crystal	symmetry	method	result
LiWSbO₆	Pbcn, no. 60	the Bethe-Salpeter equation (on r2SCAN's bands)	BSE binding energy of the lowest singlet exciton 0.662 eV; energy offset ΔE of the lowest optically bright exciton from the lowest singlet state 0.000 meV; E(first non-dark singlet) − E(S_1) 0.000 meV; total oscillator strength of the lowest bright exciton 0.26 per nm³; f_osc (first bright exciton, optimal polarization) 0.8 per nm³; energy of the lowest singlet exciton relative to the lowest triplet 59.4 meV
KSbCl4	P2/c	the Bethe-Salpeter equation (on r2SCAN's bands)	BSE binding energy of the lowest singlet exciton 1.239 eV; energy offset ΔE of the lowest optically bright exciton from the lowest singlet state 73 meV; total oscillator strength of the lowest bright exciton 3.79 per nm³; f_osc (first bright exciton, optimal polarization) 11.4 per nm³; energy of the lowest singlet exciton relative to the lowest triplet 635.8 meV
Ca₃O₂(OH)₂	P6₃mc, no. 186	the Bethe-Salpeter equation (on r2SCAN's bands)	BSE binding energy of the lowest singlet exciton 0.671 eV; energy offset ΔE of the lowest optically bright exciton from the lowest singlet state 26 meV; E(first non-dark singlet) − E(S_1) 26 meV; total oscillator strength of the lowest bright exciton 7.06 per nm³; f_osc (first bright exciton, optimal polarization) 10.6 per nm³; energy of the lowest singlet exciton relative to the lowest triplet 84.6 meV
montroydite (HgO)	-	the Bethe-Salpeter equation (on r2SCAN's bands)	BSE binding energy of the lowest singlet exciton 0.311 eV
Sn₂OF₂	C2/m, no. 12	the Bethe-Salpeter equation (on r2SCAN's bands)	BSE binding energy of the lowest singlet exciton 0.381 eV; energy offset ΔE of the lowest optically bright exciton from the lowest singlet state 2 meV; E(first non-dark singlet) − E(S_1) 2 meV; total oscillator strength of the lowest bright exciton 2.62 per nm³; f_osc (first bright exciton, optimal polarization) 7.8 per nm³
SrZnCl₄	I4₁/a, no. 88	the Bethe-Salpeter equation (on r2SCAN's bands)	BSE binding energy of the lowest singlet exciton 0.922 eV; energy offset ΔE of the lowest optically bright exciton from the lowest singlet state 0.000 meV; total oscillator strength of the lowest bright exciton 3.58 per nm³; f_osc (first bright exciton, optimal polarization) 5.4 per nm³; energy of the lowest singlet exciton relative to the lowest triplet 415.5 meV
KAsS₂	C2/c, no. 15	the Bethe-Salpeter equation (on r2SCAN's bands)	BSE binding energy of the lowest singlet exciton 0.552 eV; energy of the lowest singlet exciton relative to the lowest triplet 224.3 meV
RbWOCl₅	P1, no. 1	the Bethe-Salpeter equation (on r2SCAN's bands)	BSE binding energy of the lowest singlet exciton 1.586 eV; energy offset ΔE of the lowest optically bright exciton from the lowest singlet state 644 meV; total oscillator strength of the lowest bright exciton 0.20 per nm³; energy of the lowest singlet exciton relative to the lowest triplet 102.3 meV